Calculated properties

Crystal	Symmetry	Case	Method	Result
hexagonal indium molybdenum telluride InMo3Te3	P63/m, no. 176	(12-30) face	r2SCAN+rVV10	surface energy 0.3 J/m²
Co2Ta9S6	P-62m	-	r2SCAN	formation energy -0.8 eV per atom
ZrTa3C4	I4/mmm	(001) surface	r2SCAN	surface energy 1.7 J/m²
tetragonal ordered CdSn0.5Ge0.5P2	I-4, no. 82	(100) face	r2SCAN+rVV10	surface energy 0.9 J/m²